First-principles data

Q: What does r2SCAN give for an O atom (bonded to 3 In and 1 Zn at 2.07 to 2.32 Å) in a-InGaZnO4 at a low density of 5.53 g/cm³ (no defects, quench #1) (remark: such values missed their lab check; a learned potential made the glass)?
A: The nuclear quadrupole coupling constant C_Q of ¹⁷O is 2.93 MHz and the EFG asymmetry parameter η is 0.26.